DFT results

## Nb-Ir-Al compound NbIr2Al3 (P4/mmm), with the lattice vectors of NbNi2Al3
r2SCAN results
mean NN distance: 2.555 angstrom
⟨d⟩ from the Ir site to its 8 NNs: 2.520 angstrom

## hafnium zirconium phosphide (HfZr3P4) (P-3m1), shear strain of +2.25% between the [11-20] and [1-100] directions
r2SCAN results
mean NN distance: 2.603 angstrom
shortest P–neighbor distance in the first coordination shell: 2.562 angstrom
longest P–X distance (X = first-shell neighbor): 2.739 angstrom

## Ti-Ir-Ni compound TiIr2Ni (I-4m2), with the lattice vectors of TiCo2Ni
r2SCAN results
mean NN distance: 2.534 angstrom
⟨d⟩ from the Ir site to its 12 NNs: 2.548 angstrom

## Fe-Ag-Ga compound Fe2AgGa3 (P4/mmm), with the lattice vectors of Fe2AgAl3
PBEsol results
mean NN distance: 2.507 angstrom
average first-shell bond length around the Ga site: 2.561 angstrom

## Cs2Mg2KTlTe4 (Cm), shear strain of +4.5% between the [100] and [010] directions
HSE06 results
mean NN distance: 3.097 angstrom
shortest K–neighbor distance in the first coordination shell: 3.355 angstrom
longest K–X distance (X = first-shell neighbor): 4.001 angstrom

## Mg-La-Ag-Ga compound MgLaAgGa2 (I-4m2), with the lattice vectors of MgLaAgSi2
r2SCAN results
mean NN distance: 2.677 angstrom
⟨d⟩ from the Ga site to its 5 NNs: 2.599 angstrom

## copper palladium bismuth antimonide (Cu6Pd2BiSb) (P-6m2), with the lattice vectors of Cu6In2BiSb
r2SCAN results
mean NN distance: 2.541 angstrom
⟨d⟩ from the Pd site to its 8 NNs: 2.792 angstrom

## Fe-Ni compound FeNi5 (Cmmm), with the lattice vectors of FePd5
PBEsol results
mean NN distance: 2.667 angstrom
⟨d⟩ from the Ni site to its 12 NNs: 2.721 angstrom

## disodium selenide (Na2Se) (Cmcm), with the lattice vectors of Ag2Se
PBEsol results
mean NN distance: 2.787 angstrom
average first-shell bond length around the Na site: 2.984 angstrom

## Cd4HgSeTe4 (I4mm), with the lattice vectors of Pb4HgSeTe4
r2SCAN results
mean NN distance: 2.844 angstrom
⟨d⟩ from the Cd site to its 6 NNs: 3.148 angstrom

## niobium silicide (Nb7Si) (I4/mmm), with the lattice vectors of V7Si
r2SCAN results
mean NN distance: 2.564 angstrom
average first-shell bond length around the Nb site: 2.695 angstrom

## Zr4N5 (I4/m), +1.6% biaxial strain in the (001) plane, other dimensions held
r2SCAN results
mean NN distance: 2.196 angstrom
shortest N–neighbor distance in the first coordination shell: 2.190 angstrom
longest N–X distance (X = first-shell neighbor): 2.484 angstrom

## Co-Ga-Al compound Co5Ga4Al (P4/mmm), uniaxial strain ∥ [110]: +1.5%, transverse dimensions constant
r2SCAN results
mean NN distance: 2.458 angstrom
shortest Co–neighbor distance in the first coordination shell: 2.453 angstrom
longest Co–X distance (X = first-shell neighbor): 2.489 angstrom

## B4P3As (Amm2), with the lattice vectors of B4P3Sb
r2SCAN results
mean NN distance: 2.024 angstrom
⟨d⟩ from the As site to its 4 NNs: 2.091 angstrom

## BaOsGeO6 (P312), +1.2% shear strain between [1-100] and [11-20]
HSE06 results
mean NN distance: 1.990 angstrom
shortest Ba–neighbor distance in the first coordination shell: 2.753 angstrom
longest Ba–X distance (X = first-shell neighbor): 2.773 angstrom

## Ta-Nb-Mo-Al compound TaNb3Mo3Al (R3), +1.5% equibiaxial strain in (11-20), other strain components zero
r2SCAN results
mean NN distance: 2.645 angstrom
shortest Mo–neighbor distance in the first coordination shell: 2.565 angstrom
longest Mo–X distance (X = first-shell neighbor): 3.210 angstrom